Computed values

* H interstitial in low-density amorphous InGaZnO$_{4}$ (5.53 g/cm³), averaged over 6 sites, each with 2 In neighbours: HSE06 hybrid DFT (remark: a learned potential made the glass; not checked against measurements; in r2SCAN it would probably ionise first at some sites) minimum single-hop migration barrier of H among metal sites, q = -1 0.96 eV